DFT results

formula	space group	system	functional	remark	mean density of states in a window of roughly ±0.2 eV centred on EF [states/eV per atom]
Ta3W3Mo2	Immm	+1.2% axial strain in the [001] direction	WC	-	0.482
Co2RuAl4	R3m	-	HSE06	doubtful: the average over energy may be far from the value at the Fermi level itself, and can even change the other way	0.260